When Cr on Si's site in α-quartz SiO2 in P3221 (in its lowest form at each charge) is calculated with r2SCAN (remark: the supercell may bias an open shell's anisotropy; not checked against measurements), the dΔE_f/dε for (001) in-plane biaxial strain (positive in tension), q = +1, ε$_{F}$ = 0 at the VBM is 3 meV/%, the minimum ∂E$_{form}$/∂ε over orientations, uniaxial tension along [100] with lateral relaxation, charge state +1, Fermi level at E$_{v}$ is 1 meV/% and the formation energy change per unit tensile strain under [100] uniaxial stress, highest value over orientations, q = +1, E$_{F}$ at the valence band maximum is 2 meV/%.
When Ti on Hf's site next to interstitial N in monoclinic HfO2 in P21/c (in its lowest form at each charge) is calculated with r2SCAN (remark: the supercell may bias an open shell's anisotropy; not checked against measurements), the dΔE_f/dε for (001) in-plane biaxial strain (positive in tension), q = +2, ε$_{F}$ = 0 at the VBM is -22 meV/% and the strain derivative of the defect formation energy under uniaxial tension along [100], charge state +2, Fermi level at the VBM is 34 meV/%.
When an oxygen divacancy (V$_\text{O}$–V$_\text{O}$) in theta-Al$_{2}$O$_{3}$ (lowest-energy structure taken separately for each charge) is calculated with r2SCAN (remark: the supercell may bias an open shell's anisotropy; not checked against measurements), the dΔE_f/dε for (001) in-plane biaxial strain (positive in tension), q = -1, ε$_{F}$ = 0 at the VBM is 26 meV/% and the strain derivative of the defect formation energy under uniaxial tension along [100], charge state -1, Fermi level at the VBM is -13 meV/%.
We ran HSE06 on C on N's site next to a vacancy of N in β-Si3N4 in P63/m (in its lowest form at each charge) (remark: the supercell may bias an open shell's anisotropy; not checked against measurements) and found that its dΔE_f/dε for (001) in-plane biaxial strain (positive in tension), q = -1, ε$_{F}$ = 0 at the VBM is 13 meV/%, its minimum ∂E$_{form}$/∂ε over orientations, uniaxial tension along [100] with lateral relaxation, charge state -1, Fermi level at E$_{v}$ is -114 meV/% and its formation energy change per unit tensile strain under [100] uniaxial stress, highest value over orientations, q = -1, E$_{F}$ at the valence band maximum is 113 meV/%.